A (001)-oriented film of CrB (about 9 Å thick) was studied in DFT-PBEsol, where its density of states within about 0.2 eV of the Fermi level equals 0.757 states/eV per atom, its spin polarisation near the Fermi level equals 14.20 % and its largest spin moment on one atom equals 1.216 μB.
Within DFT-PBE, the FeNi(10-10) surface (#166) (5.7 Å film) is found to have a density of states within about 0.2 eV of the Fermi level of 1.126 states/eV per atom, a spin polarisation near the Fermi level of -71.41 % and a largest spin moment on one atom of 2.852 μB.
the Au(0 0 1) surface (6.1 Å film) was studied in DFT-PBEsol, where its density of states within about 0.2 eV of the Fermi level equals 0.314 states/eV per atom.
Within DFT-PBEsol, the Cd3Nb(1 1 1) surface (#221) (9.8 Å film) is found to have a density of states within about 0.2 eV of the Fermi level of 0.948 states/eV per atom.